Al1 Fe1 Ge1 (space group I4mm, #107); PBEsol; formation enthalpy: -0.24 eV per atom
Ag2 Ir1 Sc4 Zn1 (space group R-3m, #166); r2SCAN; DOS near E<sub>F</sub> (about ±0.2 eV): 0.635 states/eV per atom
Al1 Co3 Ti2 (space group R-3m, #166); BEEF-vdW; second-order elastic constant C<sub>33</sub>: 304.6 GPa; second-order elastic constant C<sub>44</sub>: 71.28 GPa; VRH Poisson's ratio: 0.279; longitudinal sound velocity v<sub>l</sub> (polycrystalline): 6.797 km s⁻¹; v<sub>t</sub> (polycrystal): 3.766 km s⁻¹; θ<sub>D</sub>^el: 532.2 K
Hg1 O7 V2 Zn1 (space group C2, #5), C2 ordering, 100% unlike pairs; r2SCAN; median energy of optical transitions: 5.944 eV